First-principles data

formula & space group & system & functional & remark & result \\
\hline
TaMo & Fd-3m & on the lattice of WMo & rev-vdW-DF2 & doubtful & mean Fermi velocity 7.390 10⁵ m/s \\
Fe$_7$Sn$_7$F$_{34}$ & C2/m, #12 & - & DFT-r2SCAN & not the ground state & net magnetic moment 0.71 μB/atom \\
Ti2NbVO8F2 & Cm & on the lattice of Zr2NbVO8F2 & DFT-HSE06 & - & mean distance to the nearest neighbour 1.786 Å; mean distance from the Ti site to its 8 nearest neighbours 2.428 Å \\
BaPtSi3 & I4mm & -1.5% biaxial strain in the (001) plane & WC & - & density of states within about 0.2 eV of the Fermi level 0.313 states/eV per atom; energy relative to the unstrained cell 4.992 meV/atom; mean in-plane stress, positive in tension -2.944 GPa \\
MgZnSn2P4O16 & C2/m & - & DD-PBE0 & - & theoretical smallest direct gap 6.443 eV \\
HfS3 & Cmcm & +2% biaxial strain in the (010) plane & rev-vdW-DF2 & - & energy relative to the unstrained cell 7.123 meV/atom; mean in-plane stress, positive in tension 2.800 GPa \\
InSb3S2Te4 & Pm & +2% biaxial strain in the (001) plane, other dimensions held & rev-vdW-DF2 & doubtful: the gap is so narrow that the bands may be inverted & mean electron effective mass 0.31 m_e \\
Pd$_3$Cu$_3$Ga$_2$ & Pmmm, #47 & - & DFT (LDA) & - & formation energy -0.38 eV/atom \\
BeAg2SnS4 & #121 & - & PET-MAD-S 1.6 (machine-learned potential) & - & elastic constant C44 27.92 GPa; Poisson's ratio (Hill average) 0.333; longitudinal speed of sound in a polycrystal 4.466 km/s; transverse speed of sound in a polycrystal 2.236 km/s; elastic Debye temperature 270.0 K \\
CaAuAs & P-6m2, #187 & - & RPA@r2SCAN & - & formation energy -0.84 eV/atom \\
VMnIrRh & Pmmm, #47 & - & DFT-r2SCAN & doubtful & bulk modulus 208 GPa \\
Ca3Ag2In & P4/mmm & - & rMS-RPBEl & - & formation energy -0.35 eV/atom \\
V$_4$N$_3$ & I4/mmm, #139 & - & PET-MAD-S 1.6 (machine-learned potential) & - & formation energy -1.19 eV/atom \\
WNi2 & Cmcm & +2% biaxial strain in the (001) plane & DFT-r2SCAN & - & lattice constant a 2.656 Å; lattice constant b 13.70 Å; lattice constant c 4.116 Å; density 13.36 g/cm³; mean distance to the nearest neighbour 2.520 Å; shortest distance from W to its first shell of neighbours 2.527 Å \\
CoAg$_2$Cu$_2$ & I4/mmm, #139 & -1% biaxial strain in the (001) plane & DFT-PBEsol & doubtful & magnetocrystalline anisotropy (positive for an easy axis) 0.046 meV/atom; magnetocrystalline anisotropy per volume (positive for an easy axis) 0.552 MJ/m³ \\
CuPbOS & P4/nmm, #129 & - & r2SCAN+rVV10 & - & volume 20.4 Å³/atom \\
Li$_4$In$_2$Al$_2$Se$_3$S$_5$ & P1, #1 & -0.5% biaxial strain in the (100) plane & DFT-PBEsol & - & mean electron effective mass 0.31 m_e \\
ZnTiCl6 & Fm-3m & - & DFT-r2SCAN & - & shear modulus (Hill average) 18.71 GPa; Young's modulus (Hill average) 49.48 GPa; elastic constant C11 74.59 GPa; elastic constant C12 32.26 GPa; elastic constant C44 17.24 GPa \\
Sr$_2$RuAlO$_6$ & Fm-3m, #225 & - & rSCAN & not the ground state & largest spin moment on one atom 1.975 μB \\
AlGa$_3$O$_6$ & R3, #146 & +3% biaxial strain in the (0001) plane & DFT-r2SCAN & - & volume 9.8 Å³/atom \\
MgH2 & Pnma & - & DFT-r2SCAN & - & theoretical band gap 2.45 eV \\
LuNdO$_2$ & R-3m, #166 & - & DFT-PBEsol & - & density 10.55 g/cm³; mean distance to the nearest neighbour 2.337 Å; lattice constant a 3.337 Å; lattice constant c 17.20 Å; mean distance from the Lu site to its 6 nearest neighbours 2.265 Å \\
CoCu$_3$ & Pm-3m, #221 & - & DFT-HSE06 & - & volume 12.2 Å³/atom \\
Ni$_5$Si & Cmmm, #65 & +1.6% biaxial strain in the (001) plane & DFT-PBEsol & - & net magnetic moment 0.11 μB/atom \\